Computed values

Task: estimate the full matrix elements in PBEsol, on HSE06's bands result for chalcopyrite CuGaS2 (carriers: electrons).
Answer: mobility of electrons from a full-matrix-element calculation 880 cm2/V·s